DFT results

1. N1 Ti1 (space group Fm-3m), Si-for-N substitution, Δμ_i ≤ 0 and vacancy E_f ≥ 0 as the only bounds on the rich limits, no limits from other compounds: r2SCAN meta-GGA (remark: not checked against measurements) E_sol(Si), Ti-rich, μ_Si = E_bulk(Si) 4.07 eV, E_sol(Si), N-rich, μ_Si = E_bulk(Si) 6.29 eV
2. gas-phase dissociative ionization e⁻ + Sn(NHMe)(NEtMe) → Sn(NHMe)⁺ + NEtMe + 2 e⁻: B2GP-PLYP-D3(BJ)//ωB97X-D3(BJ) (remark: not checked against measurements) 0 K thermochemical threshold energy 9.09 eV
3. isolated neutral Fe–Zr atom pair, spin-polarized (unrestricted), lowest state found: scalar-relativistic r²SCAN ⟨S²⟩ value at R = 1.2 Å 0.24, ⟨S²⟩ value at R = 1.3 Å 0.29, ⟨S²⟩ value at R = 1.4 Å 0.29, ⟨S²⟩ value at R = 1.5 Å 0.24, ⟨S²⟩ value at R = 1.6 Å 0.17, ⟨S²⟩ value at R = 1.8 Å 0.67
4. hydroxylated hexagonal La2O3(0001), with 10.0 OH per nm², reaction O-H* + MoO2Cl2 → O-MoO2Cl* + HCl (first ligand exchange), 1.20 nm² cell: r²SCAN+rVV10 bond distance of the new Mo-O bond in the product state 1.76 Å
5. clean TiSi2(001) with the C54 structure, HfCl4 adsorbed on a full inhibitor layer of acetic acid (bound by AcOH → C2H3O2* + H*; 3.2 per nm²), slab cell with a surface area of 1.57 nm²: transition-state theory on rev-vdW-DF2//r²SCAN+rVV10 (remark: not checked against measurements; the slab has a lower form; with estimated vibrations) Arrhenius E_a for molecular desorption at 250 °C 1.37 eV, log10[k_des,mol (s⁻¹)] at 150 °C 1.3, log10[k_des,mol (s⁻¹)] at 250 °C 4.4, log10[k_des,mol (s⁻¹)] at 350 °C 6.6
6. Al1 Cu3 (space group Pmmn), ideal stoichiometry, b axis longer than a axis: r²SCAN + transition-state theory with r²SCAN vibrations (remark: this method missed its lab check on diffusion in compounds; leaves out a mechanism that could be faster; a lower path may exist) local Arrhenius slope at 300 °C, as an activation energy, of the net-transport (not tracer) diffusivity of Al in the b direction 2.16 eV, log₁₀(D_b / cm² s⁻¹) for net Al transport at 100 °C (non-tracer) -30.6, log₁₀(D_b / cm² s⁻¹) for net Al transport at 300 °C (non-tracer) -20.4, log₁₀(D_b / cm² s⁻¹) for net Al transport at 400 °C (non-tracer) -17.6, D_0 of Al for net transport (not tracer), ∥ b 0.04 cm²/s, activation volume of the non-tracer, net-transport diffusivity of Al in the [010] direction 0.89 atomic volumes
7. surface reaction cyclo[C(CH2)CCHCHCH](ads) → cyclo[C(CH)CCHCHCH](ads) + H(ads) on Al3Sc(111) with mixed Al/Sc termination: rev-vdW-DF2 (remark: this method missed its lab check) forward barrier E_a,fwd, referenced to the adsorbed reactant 1.08 eV
8. rutile SnO2 (space group P4_2/mnm), interstitial Li atom: r2SCAN meta-GGA Bader charge of the Li atom in charge state +1 0.87 e
9. O vacancy near the interface of SiO2 on a Si0.75Ge0.25(001) layer strained to the Si lattice, 2.0 Å into the amorphous SiO2 from interface 1, total charge 0, reaction: Si-Si + H2 → Si-H + H-Si: r²SCAN + harmonic transition-state theory (remark: one path at one site in one model; may include a change elsewhere in the stack; only H's modes are counted; no tunnelling; not checked against measurements) k_r,H/k_r,D at 125 °C 2.7, k_r,H/k_r,D at 400 °C 1.9
10. a free-standing (110) film of 7 cation layers cut from cubic (Fm-3m) ZrO2, bare, held to its symmetry: HSE06 on r²SCAN+rVV10 geometries (remark: not checked against measurements) energy of the parent bulk crystal relative to the bulk monoclinic (P21/c) phase 169.9 meV per cation
11. gaseous NEtMe2, name: ethyldimethylamine: r²SCAN-D4//ωB97X-D3(BJ) (remark: this method's mean absolute error is over its lab check's limit) VIE 8.09 eV
12. MgO (space group Fm-3m), P on O's site, charge +2, spin 1/2, about C2 symmetry, nucleus: O with 6 Mg at 2.08 to 2.14 Å, 3.22 Å from the atom with the most spin, mean of 2 alike: PBEsol on HSE06 geometries (remark: this charge is never the stable one) isotropic ¹⁷O HFCC -4.65 MHz, anisotropic ¹⁷O hyperfine coupling constant b (A∥ = a + 2b) -3.67 MHz, oxygen-17 quadrupole coupling constant (QCC) 0.63 MHz, integrated spin magnetization in the atom's Voronoi volume 0.023 electrons
13. perovskite CaTiO3 with 1 Sc for Ti and 1 Nb for Ti in 8 formula units, lowest arrangement found, stress-free, space group P1, pseudocubic axes a ≤ b ≤ c, single domain at 0 K and fixed strain: DFT (PBEsol) (remark: the same calculation in r2SCAN+rVV10 missed its lab check; seems to include a switch that may be irreversible; the cell is polar, so this may be a frozen ferroelectric's response; r2SCAN+rVV10 overestimates undoped CaTiO3's permittivity) relative permittivity ε_r in the a direction from the D–E chord between ±1 MV/cm 157, induced dipole moment per unit volume along a at 1 MV/cm (stiffer bias polarity) 11.57 μC/cm², energy-storage density W at E = 1 MV/cm (E ∥ a, stiffer sense) 2.92 J/cm³, P(1 MV/cm) − P(0) along a in the softer sense 16.09 μC/cm², dielectric energy density under 1 MV/cm applied in the more polarizable sense along a 5.03 J/cm³
14. amorphous InGaZnO_x (In/Ga/Zn molar ratio 1/3/2), Ga atom (neighbours O at 1.83, 1.93, 1.95 and 2.01 Å; H at 1.81 Å; nearest metal Zn at 2.89 Å; 1.81 Å from the defect) at an O vacancy holding two H (charge +2; as one H on metal and a hydroxyl; the missing O was bonded to 2 In and 1 Ga; nearest metals Ga at 1.9 Å, In at 2.1 Å, In at 2.2 Å, Ga at 3.2 Å and Ga at 3.2 Å): HSE06 on r²SCAN geometries (remark: such values missed their lab check; a learned potential made the glass) quadrupole interaction constant C_Q of the ⁷¹Ga nucleus 7.9 MHz, EFG asymmetry parameter η 0.69
15. an N dangling bond (backed by two Si and one Ga) near the interface of Si3N4 on the polar faces of GaN, 1.5 Å into the amorphous Si3N4 from interface 1, the Ga face, (0001), of GaN against Si3N4, total charge 0, reaction: N-H + H′2 → N-H′ + HH′: r²SCAN + harmonic transition-state theory (remark: one path at one site in one model; only H's modes are counted; no tunnelling; not checked against measurements) forward-rate isotope ratio, H over D, at T = 125 °C 3.2, forward-rate isotope ratio, H over D, at T = 400 °C 2.4, k_r,H/k_r,D at 125 °C 3.2, k_r,H/k_r,D at 400 °C 2.4
16. *AlH(CH3)2Cl → *Al(CH3)2Cl + *H on the Al/Co-terminated CoAl(110) facet: harmonic transition-state theory on r²SCAN+rVV10//rev-vdW-DF2 (remark: the same calculation in rev-vdW-DF2 missed its lab check on barriers; the barrier may be too low, as DFT didn't follow the whole path; the slab's lower magnetic state isn't used) base-10 logarithm of the forward reaction rate constant in s⁻¹ at 200 °C 8.4, base-10 logarithm of the forward reaction rate constant in s⁻¹ at 300 °C 9.0, base-10 logarithm of the forward reaction rate constant in s⁻¹ at 400 °C 9.5, log10 of the reverse rate constant in s⁻¹ at 300 °C, per site at unit coverages 6.5